First-principles data

## Cd2InAsS2 [Cmc21]
DFT-HSE06 results
theoretical energy band gap: 1.56 eV

## FHKNa [R3m]
DFT-r2SCAN results
shear elastic modulus: 17 GPa
tensile modulus: 43 GPa